{"compound": "BN", "space_group": "Fmm2", "method": "rVV10", "ΔEf [eV atom⁻¹]": -1.34, "observed": "BN (hexagonal, P63/mmc): formation enthalpy = -254.4 kJ/mol, or -1.318 eV/atom (298 K)"}
{"compound": "O3-type NaCoO2", "system": "5 GPa", "method": "PBEsol", "volume per atom [Å³ per atom]": 9.0}